First-principles data

formula, space group, method, result
Mg4SiS6, Cc, DFT-r2SCAN, bulk modulus 41 GPa
Hf₂V₂O₉, "C2/m, monoclinic", r2SCAN+U, shear modulus 52 GPa; Young's modulus 136 GPa
MgBe₃Se₄, "P4̄3m, cubic", r2SCAN+rVV10, bulk modulus 72 GPa
Pd₂ThS₄, "I4₁/a, tetragonal", DFT-r2SCAN, density 6.72 g/cm³; energy above competing phases 25 meV/atom; cohesive energy 4.94 eV/atom